First-principles data

According to RPBE//r2SCAN+rVV10, the reaction InBr* + 2 F* → In vacancy + InF2Br(g) at a top In atom (originally bonded to 6 F) on InF3(01-12) (surface area of 1.17 nm² per cell) (remark: not checked against measurements) has an etch product desorption energy of 2.88 eV.

According to r2SCAN+rVV10, the reaction Al(C2H5)3* → Al vacancy + Al(C2H5)3(g) at a top Al atom (originally bonded to 4 F and 2 O) on amorphous AlOF (in a rebuilt form of the surface, 1.39 nm² cell) (remark: not checked against measurements; a state may be metastable; one site of one small amorphous model) has an etch product desorption energy of 2.01 eV.

At the rev-vdW-DF2//r2SCAN+rVV10 level, the reaction Li(acac)* → Li vacancy + Li(acac)(g) at a top Li atom (originally bonded to 5 F) on LiF(100) (1.18 nm² cell) (remark: not checked against measurements) shows an etch product desorption energy of 2.11 eV.

At the RPBE//r2SCAN+rVV10 level, the reaction GaCl3(PMe3)2* + 3 H* (on O) → Ga vacancy holding 3 H + GaCl3(PMe3)2(g) at a top Ga atom (originally bonded to 3 O) on clean β-Ga2O3(010) (surface area of 1.37 nm² per cell) (remark: not checked against measurements; a state may be metastable; the surface is metastable, as it has a lower form) shows an etch product desorption energy of -0.17 eV.